With r²SCAN + one-dimensional multiphonon theory with HSE06 coupling, we obtain for a complex of a Mg atom occupying a Si lattice site and a vacancy on the O sublattice in α-quartz SiO2 (P3221, No. 154) (spin magnetic moments of 0 and 1 μB in charge states 0 and -1, respectively, metastable in charge state -1) (remark: one vibration describes it poorly; from an extrapolated curve; such values missed their lab check badly, and real capture can be far faster) a direct MPE electron capture cross section at room temperature (initial charge 0) of 1e-18 cm².